DFT results

Calculations on Zn4P6N12Te (space group I-43m) with r2SCAN meta-GGA yield an energy of formation of -0.7 eV/atom.

With r2SCAN+U, we obtain for Mn3TeO6 (space group R-3) an energy of formation of -1.8 eV/atom.

With r2SCAN meta-GGA, we obtain for Ba2CrTaS6 (space group R-3m) an energy of formation of -1.7 eV/atom.

With r2SCAN meta-GGA, we obtain for LaYO3 (space group C2) an energy of formation of -3.7 eV/atom.

With r2SCAN meta-GGA, we obtain for BaTa2O3(PO4)2 (space group R-3m) an energy of formation of -2.9 eV/atom.

With r2SCAN meta-GGA, we obtain for ZrGe2O6 (space group C2/c) an energy of formation of -2.4 eV/atom.

With r2SCAN+U, we obtain for Ni2Co3O8 (space group P-1) an energy of formation of -1.0 eV/atom.

With r2SCAN+U+rVV10, we obtain for Fr3V2Br9 (space group P63/mmc) an energy of formation of -1.5 eV/atom.

With r2SCAN meta-GGA, we obtain for La3Mg2Sb3O14 (space group R-3m) an energy of formation of -2.7 eV/atom.

Calculations on Ba2SiS4 (space group P21/m) with r2SCAN+rVV10 yield an energy of formation of -1.9 eV/atom.

With r2SCAN+U, we obtain for SrMnGe2O6 (space group C2/c) an energy of formation of -2.3 eV/atom.

Calculations on MgHgSe2 (space group Cm) with r2SCAN+rVV10 yield an energy of formation of -0.8 eV/atom.

With r2SCAN+rVV10, we obtain for BaAg2GeSe2S2 (space group C2) an energy of formation of -0.9 eV/atom.

With r2SCAN+U+rVV10, we obtain for Fe(H2PO4)2·2H2O (space group P21/c) an energy of formation of -1.6 eV/atom.

With r2SCAN meta-GGA, we obtain for Ba3AgPdO6 (space group R-3c) an energy of formation of -1.9 eV/atom.

With r2SCAN meta-GGA, we obtain for Li6Si2O7 (space group P-42_1m) an energy of formation of -2.6 eV/atom.